First-principles data

We ran DFT (r2SCAN) on a (110)-oriented CaZrIr2 surface (P4/mmm, no. 123) (11.4 Å film) and found that its work function is 3.71 eV.
When a (100)-oriented SrRhCoAs2 surface (I-4m2, no. 119) (5.9 Å film) is calculated with DFT (r2SCAN), the work function is 4.02 eV.
We ran DFT (r2SCAN) on a (100)-oriented CaRhSiN surface (P4/nmm, no. 129) (5.8 Å film) (remark: doubtful) and found that its work function is 3.70 eV.
When a (001)-oriented Sc5S2 surface (C2/c, no. 15) (6.2 Å film) is calculated with DFT (r2SCAN), the work function is 3.32 eV.